Calculated properties

compound	space group	system	theory	number of Li atoms inserted per formula unit
SnHgCuAgSe4	I-4	element: Li	the filling of voids (r2SCAN+rVV10)	4
Ni3Ca2O8	C2/m	-	the filling of voids (a learned potential's choice of filling)	1